Crystal & Symmetry & System & Theory & Remark & Result \\
\hline
a free-standing (-111) film of 6 cation layers cut from monoclinic (P21/c) HfO2 & - & bare, doped with 1 Ta for Hf and 1 N for O per 44 Å² cell, dopants in the outermost cation layer & one-shot HSE06 on r2SCAN+rVV10 orbitals and geometries & not checked against measurements; the k-mesh can miss a band edge & ionisation energy (face near the dopants) 7.32 eV; ionisation energy (far face) 7.60 eV; electron affinity (face near the dopants) 2.14 eV; electron affinity (far face) 2.42 eV; computed band gap (counting any surface states) 5.2 eV \\
the aqueous cleavage of the Si-N bond of SiH(NH2)2-NHSiH3 (a cluster model of hydrogen-rich nitride or polysilazane) by acid hydrolysis with H3O⁺ & - & 3 further explicit waters, etchant at 1 mol/L, associative path & DLPNO-CCSD(T)/CBS//B3LYP-D4 plus ωB97M-V/SMD solvation & this method missed its lab check & Gibbs energy of the fourth intermediate relative to the separated reactants (adduct, 25 °C) -32.9 kJ/mol; Gibbs energy of the fifth transition state relative to the separated reactants (3 H transfers, 25 °C) -3.2 kJ/mol; Gibbs energy of the fifth intermediate relative to the separated reactants (adduct, 25 °C) -83.5 kJ/mol; Gibbs energy of the sixth transition state relative to the separated reactants (Si-N breaks, 25 °C) -67.0 kJ/mol; Gibbs energy of the product complex relative to the separated reactants (25 °C) -109.1 kJ/mol \\
polar orthorhombic (Pca21) ZrO2 & - & (001) film at -2% biaxial strain, single domain, axis 1 the long one and 3 along the polarization as counted from fluorite & r2SCAN+rVV10 & not checked against measurements & piezoelectric constant e33 -0.98 C/m²; piezoelectric constant e31 -0.90 C/m²; piezoelectric constant e32 -2.00 C/m²; piezoelectric constant e15 -0.07 C/m²; piezoelectric constant e24 0.84 C/m² \\
TiSi$_{2}$(001) (Strukturbericht C54, clean surface) & - & C atom (in C4H10N; bonded to 3 H and C, and to Ti of the surface) of reacted Ta(NtBu)(NEt2)3 (split into C12H29N3Ta (on Si and Ti) and C4H10N (on Si and Ti)), coverage 0.64 per nm² & PBEsol ΔSCF on r2SCAN+rVV10 geometries & its lab check passed, but had no case like this; the thin slab distorts; the surface is metastable, as it has a lower form; other products may be lower & core-level C 1s binding energy (from the Fermi level, calibrated to one measured line) 285.25 eV \\
bare α-Al2O3(0001) & - & N atom (bonded to 2 N, and to Al of the surface) of intact adsorbed benzotriazole, coverage 0.73 per nm² & PBEsol ΔSCF on r2SCAN+rVV10 geometries & its lab check passed, but had no case like this & core-level N 1s binding energy (from the vacuum level of the adsorbate-free surface, calibrated to one measured line) 406.39 eV \\
clean W(110) & - & reaction HfCp(NMe2)3 → C11H22HfN3* + H* (by C-H scission; HfCp(NMe2)3 = (cyclopentadienyl)tris(dimethylamido)hafnium) at a full inhibitor layer of 3-hexyne (bound by hexyne → C6H9* + ½ H2; 3.4 per nm²), 1.48 nm² cell & rev-vdW-DF2//r2SCAN+rVV10 & not checked against measurements; a product has no bond to the surface, and might desorb & reaction energy (from the separated reactants to the adsorbed products) 0.47 eV \\
gas-phase dissociative electron attachment e⁻ + Sn(tBu)(NMe2)3 → Sn(NMe2)3⁻ + tBu & - & - & B2GP-PLYP-D3(BJ)//ωB97X-D3(BJ) & not checked against measurements & thermochemical threshold energy at 0 K 0.02 eV \\
a-InGaZnO (In:Ga:Zn = 1:1:4) & - & In atom (bonded to 6 O at 2.06 to 2.34 Å), defect-free, quenched sample 4 & r2SCAN with semicore states & such values missed their lab check, which had only other elements; a learned potential made the glass & quadrupole coupling C_Q of ¹¹⁵In -273 MHz \\
α-quartz SiO2 & P3221 & Zr on Si's site next to interstitial Li, charge +1, atom: O with 1 Si at 1.63 Å, 1 Li at 1.97 Å and 1 Zr at 1.99 Å, 2.0 Å from the defect & PBEsol ΔSCF on r2SCAN geometries & such values missed their lab check & core-level O 1s binding-energy shift (relative to the perfect crystal) 0.42 eV \\
otherwise H-terminated Si(110) & - & reaction SiH4(g) → SiH3* + H* (dissociative adsorption; SiH3 goes to the Ge atom and H to the Si atom) at two bonded surface atoms (bare Si and bare Ge), 1.25 nm² cell & HSE06-D3(BJ)//r2SCAN+rVV10 with a ωB97M-V cluster correction & not checked against measurements & adsorption energy before reaction (negative if bound) -0.41 eV; reaction energy (from the separated reactants to the product) -2.12 eV \\
MoCl$_{5}$* → MoCl$_{4}$* + Cl* on Mo(110) precovered with 6.2 O/nm² & - & 1.12 nm² cell & harmonic transition-state theory on rev-vdW-DF2 & this method missed its lab check on clean surfaces' barriers; the saddle has no imaginary mode on a rigid slab; the layer rearranges into a higher form than its reference, and a lower one may exist; may be too fast, as any rise to the separated fragments isn't counted & log10 of the reaction probability per collision from the gas (300 °C, if the layer doesn't block it) 0.0 \\
reaction Rh(acac)3* + H* → Rh(acac)2* + Hacac* on Al/Rh-terminated RhAl(110) & - & Hacac: acetylacetone (enol), acac: acetylacetonate & optB88-vdW//rev-vdW-DF2 & the same calculation in rev-vdW-DF2 missed its lab check; a lower path, on which other bonds change too, may exist; only an estimate, as no saddle converged & activation barrier from the separately adsorbed reactants 0.70 eV \\